First-principles data

With DFT (PBE), we obtain for VZn2 in P6/mmm a net magnetic moment of 0.0 μB per atom.